Computed values

crystal	space group	method	result
orthorhombic barium calcium sulfide BaCa2S3	Immm	PET-OMat-S (machine-learned potential)	G_VRH 22.35 GPa; Young's modulus (Voigt–Reuss–Hill average) 57.14 GPa; VRH Poisson's ratio 0.279; vL (polycrystal) 4.844 km/s; isotropic aggregate VS 2.684 km/s; θD from elastic constants 293.2 K
BaSrCu2Zn2	P-3m1	HSE	G_VRH 4.87 GPa; Young's modulus (Voigt–Reuss–Hill average) 13.93 GPa; elastic stiffness constant C11 44.78 GPa; elastic stiffness constant C12 40.82 GPa; elastic stiffness constant C13 23.78 GPa; elastic stiffness constant C33 39.83 GPa